crystal, space group, case, theory, remark, result
In4Bi3Sb, I4mm, -, DFT (r2SCAN), doubtful: it relaxed to a cell whose proportions differ from the given one's by over 8%, volume per atom 31.3 Å3/atom
MgCd3Se4, P-43m, -, DFT (PBEsol), -, birefringence (n_e − n_o) 0.000
Sr2AuP, R-3m, -, WC, doubtful: it relaxed to a cell whose proportions differ from the given one's by over 8%, lowest zone-centre optic mode frequency (negative when imaginary) 76.96 1/cm
Ti5V3, P4/mmm, -, DFT (r2SCAN), -, average DOS within approximately ±0.2 eV of the Fermi level 1.950 states/eV per atom
Li2TaNbO6, Amm2, (001)-plane biaxial strain: +0.5%, DFT (r2SCAN), -, theoretical bandgap energy 3.95 eV
HfCl2IBr, Pc, -, r2SCAN+D3(BJ), -, conduction-band effective mass 2.18 m_0
HfMo2O8, P-3m1, -1.2% biaxial strain in the (0001) plane, HSE06+D3, -, lattice parameter a 5.755 Å; D_calc 4.612 g/cc; avg. NN distance r_NN 1.767 Å; distance from molybdenum to the closest atom in its first coordination shell 1.689 Å; longest Mo–neighbour distance in the first coordination sphere 1.772 Å
LaRh2Si2N, I4/mmm, +4.5% biaxial strain in the (100) plane, OFR2, -, average DOS within approximately ±0.2 eV of the Fermi level 0.459 states/eV per atom; elastic strain energy 50.41 meV atom⁻¹; avg. in-plane stress (+ = tension) 10.60 GPa
Lu3Zr, Pm-3m, -, DFT (r2SCAN), doubtful, electron-phonon coupling parameter 0.920; conduction-electron mean free path at 300 K 1.489 nm
IrNiCu2, P4mm, -, DFT (r2SCAN), -, e-ph resistivity at 300 K (I ∥ ab) 15.89 μΩ cm; 300 K lattice-scattering resistivity along c 27.60 μΩ cm; electron-phonon coupling parameter 0.380; conduction-electron mean free path at 300 K 5.208 nm
α-Bi, -, "under biaxial strain of +1.6% in the (11-20) plane, other dimensions fixed", DFT (r2SCAN), -, avg. NN distance r_NN 3.082 Å; distance from bismuth to the closest atom in its first coordination shell 3.082 Å; longest Bi–neighbour distance in the first coordination sphere 3.727 Å
Cd2Al2S2Se3, P-3m1, -, DFT (LDA), -, volume per atom 22.5 Å3/atom
Ba2GeO4, I4/mmm, under uniaxial strain of +2% in the [001] direction, DFT (r2SCAN), -, volume per atom 15.0 Å3/atom
In3Al4SbAs6, Cm, -, GW (G₀W₀@r2SCAN), -, theoretical bandgap energy 1.34 eV
BaWF6, R-3m, -, TM, "doubtful: a missing or small moment may come from starting with too little spin, or none", E_form -2.90 eV/atom
MoRuGe, P-6m2, -, HSE12s, without LO-TO splitting, highest Γ-point phonon frequency 298 1/cm